Crystal  Functional  Result
−1%-strained Al40Ga8N48 containing Ge as an impurity  VASP (PBEsol, Makov-Payne)  depth of the (+1/−1) charge-state transition level 0.156 eV; effective correlation energy U -0.207 eV; energy for optical ionization 1.77 eV
−1.5%-strained Al20Ga26B2N48 containing Sn as an impurity  Ours   (r²SCAN, Freysoldt)  depth of the (+1/−1) charge-state transition level -0.346 eV; effective correlation energy U 0.782 eV
Se in Al48N48 at +1.3% strain  Ours   (r²SCAN, Freysoldt)  depth of the (+1/−1) charge-state transition level -0.0404 eV; energy for optical ionization 0.563 eV
Sn in Al24Ga24N48 at −2% strain  VASP (PBEsol, Makov-Payne)  depth of the (+1/−1) charge-state transition level -0.159 eV; effective correlation energy U 0.403 eV; energy for optical ionization 1.10 eV
S in Al46B2N48 at +1% strain  VASP (PBEsol, Makov-Payne)  depth of the (+1/−1) charge-state transition level 0.162 eV; effective correlation energy U 0.164 eV; energy for optical ionization 1.07 eV
Si dopant in Al43Ga5N48  HSE (32% exact exchange) with Kumagai-Oba charge correction  depth of the (+1/−1) charge-state transition level 0.0619 eV; effective correlation energy U -0.0141 eV; energy for optical ionization 1.82 eV
−1%-strained Al38Ga6In4N48 containing Se as an impurity  VASP (PBEsol, Makov-Payne)  depth of the (+1/−1) charge-state transition level -0.133 eV; effective correlation energy U 0.355 eV; energy for optical ionization 0.706 eV
C dopant in Al40Ga6In2N48  Ours   (r²SCAN, Freysoldt)  depth of the (+1/−1) charge-state transition level 0.924 eV; effective correlation energy U 0.311 eV; energy for optical ionization 2.22 eV
Se in Al32Ga16N48 at +1.3% strain  VASP (PBEsol, Makov-Payne)  depth of the (+1/−1) charge-state transition level -0.504 eV; effective correlation energy U 1.10 eV; energy for optical ionization 0.201 eV
Ge in Al12Ga36N48  VASP (PBEsol, Makov-Payne)  depth of the (+1/−1) charge-state transition level -0.931 eV; energy for optical ionization 0.543 eV
−1%-strained Al22Ga26N48 containing Sn as an impurity  VASP (PBEsol, Makov-Payne)  depth of the (+1/−1) charge-state transition level -0.271 eV; effective correlation energy U 0.625 eV
Ge in Al28Ga20N48 at +1% strain  VASP (PBEsol, Makov-Payne)  depth of the (+1/−1) charge-state transition level -0.465 eV; effective correlation energy U 1.02 eV; energy for optical ionization 1.13 eV
+2%-strained Al18Ga30N48 containing Sn as an impurity  VASP (PBEsol, Makov-Payne)  depth of the (+1/−1) charge-state transition level -0.674 eV; effective correlation energy U 1.43 eV